Simulation summary

* InGaZnO4 (indium gallium zinc oxide) in P2/m, Zn-on-In antisite defect, Ga and Zn ordered in rows, charge 0, spin 1/2, on the In site with 6 O at a mean 2.19 Å, about C2h symmetry, nucleus: In with 6 O at 2.16 to 2.23 Å, 2.18 Å from the atom with the most spin, mean of 4 alike: r²SCAN on HSE06 geometries (remark: the isotropic part lacks core polarization) ¹¹⁵In isotropic hyperfine constant -27.6 MHz, axial hyperfine parameter b for indium-115 (with A∥ = a + 2b) -0.43 MHz
* Al in Fm-3m, Ta migration by the vacancy mechanism, path: the lowest for long-range travel, on Al's site, paired with a vacancy of Al: RPBE (remark: the same calculation in PBEsol missed its lab check) minimum eigenvalue of ΔPij = Pij(saddle) − ⟨Pij(ground state)⟩, averaged over orientations, P being the elastic dipole tensor (positive for expansion) -3.9 eV, intermediate principal value of the saddle-point elastic dipole tensor relative to the orientation-averaged ground state (positive = expansive) -1.1 eV, maximum eigenvalue of the elastic dipole difference P_saddle − ⟨Pgs⟩, with ⟨ ⟩ the average over orientations (positive = expansive) 6.8 eV
* amorphous Ga2O3 (a-Ga2O3), Ga atom (bonded to 5 O; 3.56 Å from the defect) at interstitial H (charge -1; as a hydroxyl; nearest metals Ga at 2.4 Å, Ga at 2.7 Å, Ga at 3.6 Å, Ga at 3.7 Å and Ga at 3.7 Å): r²SCAN (remark: such values missed their lab check; a learned potential made the glass; metals trap two of the electrons, and in HSE06 such forms are almost never as stable as charge +1) ⁷¹Ga NMR quadrupolar coupling parameter C_Q -9.7 MHz, asymmetry parameter of the nuclear quadrupole interaction 0.84
* ion-pair production in the gas phase (e + Mg(SiH3)2 → Mg(SiH3)⁺ + SiH3⁻ + e): PBE0-D3(BJ)//ωB97X-D3(BJ) (remark: not checked against measurements) thermodynamic energy threshold E_thr at 0 K 7.65 eV
* the reaction Al(N(CH3)2)Cl* → AlCl* + N(CH3)2* on Al-terminated θ-CuAl2(001): harmonic transition-state theory on optB88-vdW//rev-vdW-DF2 (remark: the same calculation in rev-vdW-DF2 missed its lab check on barriers; the surface itself rearranges) log10(kf/s⁻¹) at 200 °C 2.9, log10(kf/s⁻¹) at 300 °C 4.8, log10(kf/s⁻¹) at 400 °C 6.1
* bare (0001) face of cobalt, reaction MoOF4 → MoF4* + O*, surface cell area 0.84 nm², p = 10 Pa: transition-state theory on r²SCAN+rVV10 (remark: this method missed its lab check on sticking probabilities; a higher saddle may lie on the way; a lower path may exist; a structure isn't fully relaxed; the adsorbed molecule has a nearly broken bond; with estimated vibrations) log10 A (s⁻¹), reaction from the adsorbed state, 250 °C 13.1, log10 of the forward rate constant from the adsorbed state (s⁻¹) at 250 °C 5.2
* single layer of NbOI2-type NbOCl2, optimized after seeding polar displacements: GGA-PBEsol (remark: the same calculation in r2SCAN+rVV10 missed its lab check) polar displacement of the metals along the metal-oxygen chain axis 0.115 Å
* the reaction star-C4* → CCC* + C* on Ru(10-15), star-C4: three bare carbon atoms around a fourth: rev-vdW-DF2 carbon–carbon distance in the transition structure (bond being broken) 1.89 Å, magnitude of the imaginary vibrational wavenumber at the saddle point, slab kept rigid 368 cm⁻¹, total net Bader charge of the adsorbed species in the TS geometry -1.65 e, zero-point vibrational energy correction to the forward reaction barrier -0.06 eV
* the gas-phase reaction TaCl5(thf) → TaCl5 + THF, thf: tetrahydrofuran: PBE0-D3(BJ) (remark: not checked against measurements) BDE at 298 K 95.6 kJ/mol, reaction entropy at 298 K and 1 bar 175 J/(mol K)
* the gas-phase dissociation InMe2(OtBu)⁻ → InMe(OtBu)⁻ + CH3: ωB97M-V//ωB97X-D3(BJ) (remark: not checked against measurements) E_diss at 0 K 1.41 eV
* In2Ir in Fddd, r²SCAN geometry, a < b < c setting: r²SCAN with spin–orbit coupling + Boltzmann transport with a constant mean free path (remark: the same calculation in r2SCAN missed its lab check) apparent charge-carrier density from the modulus of the mean Hall constant at 295 K 5.96 ×10²² cm⁻³, μH/λ at 295 K (mean free path λ in nm) 0.663 cm²/(V s)
* non-crystalline In-Ga oxide of metal composition In:Ga = 2:1, O atom (bonded to 3 In and 1 Ga; 2.89 Å from the defect) at interstitial H (charge -1; as H on metal; nearest metals In at 1.8 Å, In at 2.2 Å, In at 2.5 Å, In at 3.0 Å and In at 3.2 Å): r²SCAN (remark: not checked against measurements; a learned potential made the glass; usually not the lowest form at this charge; includes a lasting rearrangement of the glass; without the cell's charged background, about 0.2 eV higher per unit of positive charge; with the core hole its sign may differ) initial-state O 1s core-level binding energy shift relative to the O average in the defect-free film -0.11 eV, initial-state O 1s core-level binding energy shift relative to the same atom in the defect-free structure 0.02 eV
* H2 on clean Si0.5Ge0.5(100)-p(2×2) with buckled dimers, molecularly adsorbed at 0.82 per nm²: HSE06-D3//r²SCAN+rVV10 (remark: the same calculation in r2SCAN+rVV10 missed its lab check; one random arrangement of the alloy) E_ads (negative for stable adsorption) -0.10 eV
* ZnO(10-10) (wurtzite, clean surface), N atom (in C6H18HfN3; bonded to 2 C and Hf, and to Zn of the surface; one of 2 alike) of the adsorbed product of the step Hf(NMe2)4 → Hf(NMe2)3* + NMe2*, adsorbed at a surface density of 0.75 × 10¹⁴ per cm²: HSE06 ΔSCF on r²SCAN+rVV10 geometries (remark: its lab check passed, but had no case like this; the product may have lower forms) N 1s binding energy (referenced to the vacuum level of the adsorbate-free surface, calibrated to one measured line) 403.60 eV
* Al3Lu in Pm-3m, Al on Lu's site: r²SCAN + defect scattering theory (remark: not checked against measurements) residual resistivity per atomic percent in the dilute limit 10.7 μΩ cm per at.%
* non-crystalline SiO2 with 4.1 surface OH groups per square nanometer, reaction SiMe3(NHSiMe3) → hmds* + H* (by N-H scission, opening one of the surface's Si-O bonds; SiMe3(NHSiMe3) = hexamethyldisilazane), 1.45 nm² surface unit cell: rev-vdW-DF2//r²SCAN+rVV10 (remark: r2SCAN+rVV10 missed its lab check on barriers; one patch of a glass that a learned potential made; the slab has a lower form) saddle-point energy relative to the isolated reactants 0.12 eV